First-principles data

## ThTc2Si2 (I4/mmm), Ga(Si), at a (001) biaxial strain of +1.6% (ordered structure's axes), site fraction 1/10
MACE-MPA-0 (machine-learned potential) results
energy of substitution: 1.13 eV

## defect stannite ZnIn2Se4 (I-42m), (101) surface, 5.2 Å film
PBE+D3(BJ) results
remark: doubtful: it includes the strain energy of another functional's geometry
surface energy γ: 0.46 J/m2

## CaN2 (I4/mmm), (100) face, film 7.2 angstroms in thickness
GGA-PBE results
average nearest-neighbor distance: 1.624 angstrom
slab thickness d between the centres of the outermost atoms: 5.598 angstrom
smallest interatomic separation: 1.199 angstrom

## SnSi5 (P-3m1), In(Si) (site 4 of 5), 1 in every 30 substituted
PW91 results
remark: doubtful: it includes the strain energy of another functional's geometry
energy of substitution: 0.79 eV

## CoPdGeSi (P21), (001) face, film 9.4 angstroms in thickness
GGA-PBE results
remark: doubtful: it includes the strain energy of another functional's geometry
surface energy γ: 0.74 J/m2

## ordered NiSe0.5S0.5 (P-6m2), (11-20) face, film 7.1 angstroms in thickness
GGA-PBE results
surface energy γ: 0.16 J/m2

## NbNiAl2 (I-4m2), (100) surface, 7.6 Å film
GGA-PBEsol results
vacuum work function: 4.06 eV

## ordered Cd0.5Zn0.5Al2O4 (Cm)
HSE06+D3(BJ) results
computed largest gap near EF: 3.681 eV
computed HOMO-LUMO energy gap ΔEHL: 3.681 eV

## BiSbTe3 (R-3m), freestanding sheet, number of layers: 2
r²SCAN+D3(BJ) results
computed lowest direct band-gap energy E_dir: 0.697 eV

## ordered Sr0.5Ca1.5HfSnO6 (P-4)
GGA-PBEsol results
effective mass of electrons: 0.39 m0

## CdHg3Zn2Te6 (P1)
Stillinger-Weber (force field) results
Voigt–Reuss–Hill shear modulus: 17.06 GPa
VRH Young's modulus: 45.52 GPa
highest zone-center phonon frequency of the computed cell: 259.8 cm^-1
ΔH_mix relative to Cd2ZnTe3 (Cc) and Hg2ZnTe3 (Cc): -0.056 meV atom⁻¹
Hill-averaged Poisson ratio: 0.334
longitudinal wave velocity of the polycrystalline aggregate: 3.128 km/s

## GeBiSbSe4 (R3m)
DFT-LDA results
single-crystal elastic constant C33: 62.82 GPa
single-crystal elastic constant C44: 40.90 GPa
Hill-averaged Poisson ratio: 0.233

## ZrN (Immm)
SCAN results
density of states N(E) averaged over approximately EF ± 0.4 eV: 0.324 states/eV per atom

## Li2PtOsO6 (R-3), neutral V(Li), 40-atom supercell, elemental reference states
GGA-PBEsol results
remark: doubtful: it includes the strain energy of another functional's geometry
E_form: 3.46 eV

## ordered Sn0.2Ge0.8Se0.2Te0.8 (R3m), (11-20) face, film 4.2 angstroms in thickness
HSE03 results
computed Eg: 1.16 eV

## ordered NiGe0.5Si0.5 (P21/m), (001) face, film 17.0 angstroms in thickness
GGA-PBEsol results
surface energy γ: 1.65 J/m2

## Cd2AsBr (R3m)
PBE+D3(BJ) results
bulk modulus B: 29 GPa

## D023 ZrAl3 (I4/mmm)
WC results
density of states N(E) averaged over approximately EF ± 0.4 eV: 0.272 states/eV per atom

## Mg2Sn, thin (111)-oriented layer, thickness ~12 Å, Hg replacing the outermost Mg atoms
GGA-PBE results
average nearest-neighbor distance: 2.876 angstrom
separation of the outermost nuclei along the surface normal: 8.953 angstrom
shortest interatomic distance between a substituted site and the remainder of the film: 2.804 angstrom

## H2NiSO5 (C2/c)
GGA-PBE results
magnetic moment: 0.22 μB per atom

## diamond cubic Si (Fd-3m), (001) surface, 21.8 Å film, hydrogen-capped
DFT-LDA results
remark: doubtful: it includes the strain energy of another functional's geometry
surface energy referenced to the bulk and molecular H2: 0.340 J/m2

## TaTe2 (P63/mmc), sheet, 5 layers
PBE+D3(BJ) results
density of states N(E) averaged over approximately EF ± 0.2 eV: 0.795 states/eV per atom

## tetragonal SrHfO3 (I4/mcm), V substituting for Hf, 1 in 8
GGA-PBE results
unit-cell parameter a: 5.749 angstrom
unit cell dimension c: 8.299 angstrom
mean dopant-site bond length (CN = 6): 1.987 angstrom
change in average atomic volume: -1.949 %

## HfZr2N3 (P21/m), (100) surface, 5.6 Å film
GGA-PBE results
vacuum work function: 3.76 eV